When an O atom (bonded to 2 In, 1 Ga and 1 Zn; 3.17 Å from the defect) at an O vacancy (charge +2; the missing O was bonded to 1 In, 2 Ga and 1 Zn; nearest metals In at 2.2 Å, Zn at 2.4 Å, Ga at 2.5 Å, Ga at 2.8 Å and In at 3.1 Å) in a-InGaZnO₄ (cooling rate 3 K/ps) is calculated with LAK on r2SCAN geometries (remark: such values missed their lab check; a learned potential made the glass), the quadrupole coupling C_Q of ¹⁷O is 3.91 MHz.